* TiSiO4 [F-43m, no. 216], under +1.2% shear between [110] and [001]: GGA-PBE (remark: doubtful) direction-averaged hole mass m_h (harmonic mean) 1.670 m_e
* K4SnS4 [P-43m, no. 215]: GGA-PBE (remark: doubtful) direction-averaged hole mass m_h (harmonic mean) 6.155 m_e
* SrLa2HfO6 [P2_1/c, no. 14]: LDA direction-averaged hole mass m_h (harmonic mean) 2.021 m_e
* YAl5N6 [P3m1], +4.5% biaxial strain in the (11-20) plane: LDA (remark: doubtful) direction-averaged hole mass m_h (harmonic mean) 0.832 m_e
* Pb4SSeTe2 [R3m], +1% biaxial strain in the (0001) plane: mBJ (remark: doubtful) direction-averaged hole mass m_h (harmonic mean) 0.131 m_e
* K2CuSb [Cmcm, no. 63], +1% biaxial strain parallel to (001): GGA-PBE direction-averaged hole mass m_h (harmonic mean) 1.318 m_e, E_strain 0.591 meV/atom, mean in-plane normal stress in the tension-positive convention 0.305 GPa
* LaLuSi2O7 [C2]: GGA-PBE (remark: doubtful) direction-averaged hole mass m_h (harmonic mean) 1.991 m_e
* CsBaI3 [Pnma, no. 62], [001] axis strained uniaxially by -1.5%: GGA-PBEsol direction-averaged hole mass m_h (harmonic mean) 0.989 m_e, E_strain 0.227 meV/atom, uniaxial stress (tension positive) -0.087 GPa
* WMo3SSe7, sheet, -2% biaxial strain in its plane: r²SCAN direction-averaged hole mass m_h (harmonic mean) 0.590 m_e, E_strain 12.82 meV/atom, mean in-plane stress (σ_xx + σ_yy)/2 (negative in compression) -3.276 N/m
* T2-MgAl2C2, -2.4% biaxial strain parallel to (11-20): GLLB-SC (remark: doubtful) direction-averaged hole mass m_h (harmonic mean) 0.669 m_e
* In5Al2PAs6 [Imm2, no. 44]: GGA-PBEsol (remark: doubtful: the gap is so narrow that the bands may be inverted) direction-averaged hole mass m_h (harmonic mean) 0.055 m_e
* ordered Ba0.5Sr0.5HfO3 [Pmm2, no. 25], (100) in-plane biaxial strain of +3%, no out-of-plane cell relaxation: r²SCAN (remark: doubtful) direction-averaged hole mass m_h (harmonic mean) 1.655 m_e
* ordered MoS0.5Se1.5, free-standing 2D crystal: optB86b-vdW direction-averaged hole mass m_h (harmonic mean) 0.625 m_e
* Ge3TiO8 [Immm, no. 71]: GGA-PBEsol direction-averaged hole mass m_h (harmonic mean) 1.454 m_e
* YScGa2O6 [P-3m1, no. 164], (10-10) in-plane biaxial strain of +3%, no out-of-plane cell relaxation: r²SCAN direction-averaged hole mass m_h (harmonic mean) 1.245 m_e, E_strain 25.57 meV/atom, mean in-plane normal stress in the tension-positive convention 11.30 GPa
* ZnSiO3 [Imm2, no. 44], -1% biaxial strain parallel to (010): GGA-PBEsol direction-averaged hole mass m_h (harmonic mean) 0.988 m_e, E_strain 3.237 meV/atom, mean in-plane normal stress in the tension-positive convention -5.675 GPa
* YScGa4N6 [Cm, no. 8], -0.8% biaxial strain parallel to (100): r²SCAN (remark: doubtful) direction-averaged hole mass m_h (harmonic mean) 2.529 m_e
* CuBiSCl2 [Cmcm, no. 63]: LDA (VWN) (remark: doubtful) direction-averaged hole mass m_h (harmonic mean) 1.053 m_e
* ordered KTa0.5Nb0.5O3 [R3m, no. 160], +1.5% biaxial strain parallel to (0001): GGA-PBE (remark: doubtful) direction-averaged hole mass m_h (harmonic mean) 1.664 m_e
* Zn6S3SeTe2 [P3m1, no. 156]: GGA-PBE direction-averaged hole mass m_h (harmonic mean) 0.316 m_e
* LiLa4AuO8 [Cmmm], +4.5% uniaxial strain along [001], other dimensions held: GGA-PBE direction-averaged hole mass m_h (harmonic mean) 3.638 m_e
* BeCd3S3Se [R3m, no. 160]: GGA-PBEsol direction-averaged hole mass m_h (harmonic mean) 0.322 m_e
* ordered Ba0.5Ca0.5Zr0.5Ti0.5O3 [F-43m, no. 216]: PBE+U (remark: doubtful) direction-averaged hole mass m_h (harmonic mean) 1.230 m_e
* InGaO3 [R3c, no. 161], (10-10) in-plane biaxial strain of +2%, no out-of-plane cell relaxation: GGA-PBEsol (remark: doubtful) direction-averaged hole mass m_h (harmonic mean) 1.508 m_e